Simulation summary

At the MACE-MPA-0 (machine-learned potential) level, Sc4ZnC2Bi [P-6m2] shows an isotropic shear modulus μ (Hill approximation) of 44.73 GPa, an aggregate Young's modulus Y (VRH) of 111.7 GPa, a single-crystal elastic constant C11 of 149.1 GPa, a single-crystal elastic constant C12 of 54.32 GPa, a single-crystal elastic constant C13 of 36.01 GPa and a single-crystal elastic constant C33 of 123.0 GPa. At the PET-OMAD-S (machine-learned potential) level, BeAg2SnSe4 [I-42m, No. 121] shows an isotropic shear modulus μ (Hill approximation) of 17.45 GPa, an aggregate Young's modulus Y (VRH) of 47.52 GPa, a single-crystal elastic constant C11 of 66.27 GPa, a single-crystal elastic constant C12 of 49.57 GPa, a single-crystal elastic constant C13 of 51.06 GPa and a single-crystal elastic constant C33 of 83.35 GPa. At the PET-MAD-S 1.6 (machine-learned potential) level, Ba2Ag4SnGe3 [Amm2] shows an isotropic shear modulus μ (Hill approximation) of 29.10 GPa, an aggregate Young's modulus Y (VRH) of 74.82 GPa, a highest Γ-point phonon frequency of the simulation cell of 217.3 cm⁻¹, an E_mix (ref. BaAg2Sn2 and BaAg2Ge2, both I4/mmm) of 4.821 meV atom⁻¹, a Poisson's ratio (Voigt–Reuss–Hill average) of 0.285 and a polycrystalline longitudinal sound velocity of 3.658 km s⁻¹. At the GGA-PBEsol level, HfPdGe [Pnma] shows an isotropic shear modulus μ (Hill approximation) of 85.16 GPa, an aggregate Young's modulus Y (VRH) of 219.4 GPa, a highest Γ-point phonon frequency of the simulation cell of 250.9 cm⁻¹, a Poisson's ratio (Voigt–Reuss–Hill average) of 0.288, a polycrystalline longitudinal sound velocity of 4.877 km s⁻¹ and a transverse sound velocity vt of the polycrystalline aggregate of 2.660 km s⁻¹. At the MACE-MPA-0 (machine-learned potential) level, RhPt4Cu7 [P-3m1] shows an isotropic shear modulus μ (Hill approximation) of 69.95 GPa, an aggregate Young's modulus Y (VRH) of 186.7 GPa, a single-crystal elastic constant C11 of 317.7 GPa, a single-crystal elastic constant C12 of 147.1 GPa, a single-crystal elastic constant C13 of 118.9 GPa and a single-crystal elastic constant C33 of 289.0 GPa. According to PET-OMAD-S (machine-learned potential), LiIn2BiSeS [Imm2] has an isotropic shear modulus μ (Hill approximation) of 11.39 GPa, an aggregate Young's modulus Y (VRH) of 30.64 GPa, an E_mix (ref. LiIn2BiSe2 and LiIn2BiS2, both I-4m2) of 2.035 meV atom⁻¹, a Poisson's ratio (Voigt–Reuss–Hill average) of 0.345, a polycrystalline longitudinal sound velocity of 2.963 km s⁻¹ and a transverse sound velocity vt of the polycrystalline aggregate of 1.443 km s⁻¹. At the PET-OMat-S (machine-learned potential) level, FeCo2B [Pna21, No. 33] shows an isotropic shear modulus μ (Hill approximation) of 91.16 GPa, an aggregate Young's modulus Y (VRH) of 239.5 GPa, a highest Γ-point phonon frequency of the simulation cell of 616.2 cm⁻¹, an E_mix (ref. Fe3B and Co3B, both Pnma) of -7.286 meV atom⁻¹, a Poisson's ratio (Voigt–Reuss–Hill average) of 0.314 and a polycrystalline longitudinal sound velocity of 6.460 km s⁻¹. According to SevenNet-0 (machine-learned potential), BeHg3Te4 [P-43m] has an isotropic shear modulus μ (Hill approximation) of 10.05 GPa, an aggregate Young's modulus Y (VRH) of 27.59 GPa, a single-crystal elastic constant C11 of 44.24 GPa, a single-crystal elastic constant C12 of 32.21 GPa, a single-crystal elastic constant C44 of 14.17 GPa and a Poisson's ratio (Voigt–Reuss–Hill average) of 0.373. At the PET-OMat-S (machine-learned potential) level, Nb4Mn4Ni4Al3Ga [P-43m, No. 215] shows an isotropic shear modulus μ (Hill approximation) of 57.12 GPa, an aggregate Young's modulus Y (VRH) of 155.3 GPa, a highest Γ-point phonon frequency of the simulation cell of 328.7 cm⁻¹, an E_mix (ref. NbMnNiAl and NbMnNiGa, both F-43m) of -0.720 meV atom⁻¹, a Poisson's ratio (Voigt–Reuss–Hill average) of 0.359 and a polycrystalline longitudinal sound velocity of 5.885 km s⁻¹. According to MACE-MPA-0 (machine-learned potential), YCuP [I41md] has an isotropic shear modulus μ (Hill approximation) of 63.69 GPa, an aggregate Young's modulus Y (VRH) of 159.4 GPa, a single-crystal elastic constant C11 of 175.9 GPa, a single-crystal elastic constant C12 of 59.13 GPa, a single-crystal elastic constant C13 of 69.47 GPa and a single-crystal elastic constant C33 of 221.8 GPa. At the GGA-PBEsol level, AgNb3O8 [Cm, No. 8] shows an isotropic shear modulus μ (Hill approximation) of 42.53 GPa, an aggregate Young's modulus Y (VRH) of 113.9 GPa and a Poisson's ratio (Voigt–Reuss–Hill average) of 0.339. At the GGA-PBEsol level, Cu2HgGeS3Se [Cm] shows an isotropic shear modulus μ (Hill approximation) of 27.47 GPa, an aggregate Young's modulus Y (VRH) of 73.53 GPa, a Poisson's ratio (Voigt–Reuss–Hill average) of 0.338, a polycrystalline longitudinal sound velocity of 4.365 km s⁻¹, a transverse sound velocity vt of the polycrystalline aggregate of 2.157 km s⁻¹ and a θD from elastic constants of 264.6 K.